r2SCAN gives Ni diffusion in bulk fcc Ag (remark: this method missed its lab check) a Ni_Ag–V_Ag pair migration barrier of 0.82 eV and a migration barrier of the Ni interstitial or interstitialcy of 0.49 eV.